First-principles data

V₃CN₂ (space group Immm); PET-OMat-S (machine-learned potential); formation energy: -0.86 eV atom⁻¹
BeZn₃Te₄ (space group P4̄m2), (100) plane strained biaxially by +2.4%; SevenNet-l3i5 (machine-learned potential); mean atomic volume: 28.9 Å^3/atom
Pd3FeCu2 (space group P4/mmm); r2SCAN meta-GGA (remark: without LO-TO splitting); highest-frequency Γ mode without LO–TO splitting: 229 cm^-1
stishovite (SiO2) (space group P42/mnm); DFT (PBEsol); polycrystalline shear modulus in the Voigt-Reuss-Hill approximation: 211.5 GPa; Hill-averaged Young's modulus: 511.8 GPa; c11: 424.6 GPa; c12: 200.5 GPa; c13: 184.8 GPa [observed: shear modulus = 220 GPa (stishovite), Young's modulus = 536.16 GPa (stishovite, 298 K, isotropic aggregate average from single-crystal elastic constants), C11 = 453 GPa (stishovite (rutile structure), 298 K), C12 = 211 GPa (stishovite (rutile structure), 298 K), C13 = 203 GPa (stishovite (rutile structure), 298 K)]
Sr3PBr3 (space group Pm-3m); r2SCAN meta-GGA; formation energy: -2.17 eV atom⁻¹
Cd₂Sn₂AsP₃ (space group C2); HSE06 hybrid DFT; mean atomic volume: 26.2 Å^3/atom
Cs₄HCl₂Br (space group P2/m); DFT (PBEsol); formation energy: -1.52 eV atom⁻¹
Heusler LuPd₂Sn, applied [001]–[110] shear of +1.5%; r2SCAN meta-GGA; ⟨dNN⟩: 2.857 Å; min. Sn–1NN distance: 2.849 Å; distance from tin to the furthest atom in its first coordination sphere: 2.927 Å
BeMg₃Te₃S (space group Cm); PET-OMat-S (machine-learned potential); minimum optical phonon frequency ω_min at the Γ point (imaginary modes negative): 66.46 cm^-1
InPOS₃ (space group P1); r2SCAN meta-GGA; mean atomic volume: 23.1 Å^3/atom
LiNaMoS₄ (space group I4̄); HSE06 hybrid DFT; theoretical energy band gap: 2.34 eV
NbWSiC3 (space group P3m1); DFT (PBEsol); c33: 433.2 GPa; c44: 44.03 GPa; Poisson's ratio (Hill): 0.340; polycrystalline longitudinal sound velocity: 6.588 km s⁻¹; vt (polycrystal): 3.245 km s⁻¹; Debye temperature ΘD from the average sound velocity: 470.6 K
PbGe₃Te₈ (space group P422); r2SCAN meta-GGA (remark: doubtful: the cell and its end members may not have kept one structure); enthalpy of mixing ΔH_mix from the I4/mcm end members PbTe₂ and GeTe₂: 8.630 meV atom⁻¹
Al₃GaS₃Se₃ (space group R3); HSE06 hybrid DFT; theoretical energy band gap: 2.02 eV
YV₂Ge₂ (space group I4/mmm); DFT (PBEsol) (remark: without LO-TO splitting); highest-frequency Γ mode without LO–TO splitting: 301 cm^-1
BaSiF₆ (space group R3̄m); HISS; theoretical smallest valence-to-conduction band gap at the same k-point: 11.45 eV
AlNb₂Mo₂W (space group Cm); PET-MAD-S 1.6 (machine-learned potential); formation energy: -0.05 eV atom⁻¹
blue gold (AuIn₂), under uniaxial strain of +1.6% in the [111] direction, other dimensions fixed; HISS; minimum optical phonon frequency ω_min at the Γ point (imaginary modes negative): 110.2 cm^-1
ZnSnS3 (space group R-3); rVV10; minimum optical phonon frequency ω_min at the Γ point (imaginary modes negative): 61.66 cm^-1
Si5CGe4 (space group R3m), -2% uniaxial strain along [0001]; r2SCAN meta-GGA; minimum optical phonon frequency ω_min at the Γ point (imaginary modes negative): 64.89 cm^-1
Mg₂RuInGa₂ (space group C2/m); HISS; mean atomic volume: 17.8 Å^3/atom
CrNi₂ (space group P6₃/mmc); DFT (PBEsol) (remark: doubtful); spin polarization around the Fermi energy: -4.07 %; largest single-site spin moment (m_max): 0.076 μ_B
BAl3P2As2 (space group Pmm2); LAK; theoretical smallest valence-to-conduction band gap at the same k-point: 1.257 eV
AlBiSe₂ (space group C2/c); DFT (PBEsol); mean atomic volume: 24.7 Å^3/atom